| Crystal | Space group | System | Functional | Remark | Result |
|---|---|---|---|---|---|
| beta-Si3N4 | - | interstitial N (N_i), spin-polarized, total moment 1 μB at charge state +2 and 0 μB at charge state +1 | HSE06 | such barriers missed their lab check, and real ones can be far lower | classical hole capture barrier at charge +1 from the configuration coordinate diagram 0.34 eV |
| wurtzite AlN | P63mc | Cd on Al's site, net spin 2 μB at charge +1 and 1 μB at charge 0 | r2SCAN | such barriers missed their lab check, and real ones can be far lower | classical hole capture barrier at charge 0 from the configuration coordinate diagram 0.08 eV; Marcus hole-capture barrier, q = 0 0.08 eV |
| InGaZnO4 | P2/m | zinc–oxygen divacancy (VZn–VO), cation-ordered structure, O site coordinated by 2 Ga + 2 Zn (mean distance 1.99 Å), total magnetic moment 1 μB for q = +1 and 0 μB for q = 0 | HSE06 | one charge is never the lowest (negative U); the carrier changes its orbital on the way; from an extrapolated curve; such barriers missed their lab check, and real ones can be far lower | classical hole capture barrier at charge 0 from the configuration coordinate diagram 0.02 eV |
| cubic In2O3 | - | interstitial O (O_i), spin-polarized, total moment 1 μB at charge state -1 and 0 μB at charge state -2 | r2SCAN | one charge is never the lowest (negative U); the host also self-traps holes; from an extrapolated curve; such barriers missed their lab check, and real ones can be far lower | classical hole capture barrier at charge -2 from the configuration coordinate diagram 0.26 eV |
| alpha-Al2O3 | R-3c | vacancy of O, net spin 1 μB at charge -1 and 0 μB at charge -2 | DD-r²SCAN | one charge is never the lowest (negative U); a lower electronic state was found; such barriers missed their lab check, and real ones can be far lower | classical electron capture barrier at charge -1 from the configuration coordinate diagram 0.05 eV; Marcus barrier for conduction-band electron capture by the -1 charge state 0.04 eV |
| 4H-SiC | - | Mo interstitial defect (Mo_i), spin-polarized, total moment 1 μB at charge state +1 and 0 μB at charge state 0 | DD-r²SCAN | from an extrapolated curve; such barriers missed their lab check, and real ones can be far lower | classical hole capture barrier at charge 0 from the configuration coordinate diagram 1.79 eV |
| monoclinic HfO2 | - | H interstitial defect paired with a Zr atom occupying a Hf lattice site (H_i–Zr_Hf), N↑ − N↓ equivalent to 1 μB at q = 0 and 0 μB at q = -1, higher-lying local minimum at q = -1 | HISS | one charge is never the lowest (negative U); a lower electronic state was found; such barriers missed their lab check, and real ones can be far lower | classical electron capture barrier at charge 0 from the configuration coordinate diagram 0.14 eV; Marcus barrier for conduction-band electron capture by the 0 charge state 0.14 eV |
| monoclinic ZrO2 | - | Ge atom occupying a Zr lattice site (GeZr), spin-polarized, total moment 1 μB at charge state -1 and 0 μB at charge state -2 | HISS | one charge is never the lowest (negative U); the host also self-traps holes; such barriers missed their lab check, and real ones can be far lower | classical hole capture barrier at charge -2 from the configuration coordinate diagram 1.92 eV; Marcus hole-capture barrier, q = -2 1.66 eV |
| α-quartz SiO2 | - | Os atom occupying a Si lattice site (OsSi), N↑ − N↓ equivalent to 3 μB at q = -1 and 2 μB at q = -2, higher-lying local minimum at q = -2 | HSE06 | such barriers missed their lab check, and real ones can be far lower | classical electron capture barrier at charge -1 from the configuration coordinate diagram 0.11 eV; Marcus barrier for conduction-band electron capture by the -1 charge state 0.11 eV |
| diamond cubic Si | Fd-3m | substitutional Mg (MgSi), spin-polarized, total moment 2 μB at charge state 0 and 1 μB at charge state -1 | r2SCAN | the spin is unsure; the carrier changes its orbital on the way; from an extrapolated curve; such barriers missed their lab check, and real ones can be far lower | classical hole capture barrier at charge -1 from the configuration coordinate diagram 0.47 eV |
| hexagonal GaN | - | Rh atom occupying a Ga lattice site (RhGa), spin-polarized, total moment 1 μB at charge state +1 and 2 μB at charge state 0 | r2SCAN | from an extrapolated curve; such barriers missed their lab check, and real ones can be far lower | classical electron capture barrier at charge +1 from the configuration coordinate diagram 0.25 eV; classical hole capture barrier at charge 0 from the configuration coordinate diagram 0.18 eV |
| monoclinic Ga2O3 | - | vacancy on the Ga sublattice (VGa), Ga site type: 4 × O at mean 1.84 Å, spin polarization 3 μB at q = +2 and 2 μB at q = +1 | DD-r²SCAN | the same atoms are lower as another defect; the spin is unsure; from an extrapolated curve; such barriers missed their lab check, and real ones can be far lower | classical electron capture barrier at charge +2 from the configuration coordinate diagram 1.19 eV |
| sinoite (Si2N2O) | - | vacancy on the O sublattice (VO), spin-polarized, total moment 1 μB at charge state +1 and 0 μB at charge state 0 | r2SCAN | one charge is never the lowest (negative U); from an extrapolated curve; such barriers missed their lab check, and real ones can be far lower | classical hole capture barrier at charge 0 from the configuration coordinate diagram 0.14 eV; Marcus hole-capture barrier, q = 0 0.17 eV |
| Ge-I | - | substitutional O (OGe), spin-polarized, total moment 1 μB at charge state -1 and 0 μB at charge state -2 | HSE06 | it has rearranged away from the named sites; from an extrapolated curve; such barriers missed their lab check, and real ones can be far lower | classical hole capture barrier at charge -2 from the configuration coordinate diagram 0.38 eV |
| zinc blende SiGe | - | W interstitial defect (W_i), chemically ordered alloy, total spin moment of 1 μ_B in the +1 charge state and 0 μ_B in the 0 charge state | DD-r²SCAN | from an extrapolated curve; such barriers missed their lab check, and real ones can be far lower | classical hole capture barrier at charge 0 from the configuration coordinate diagram 0.11 eV |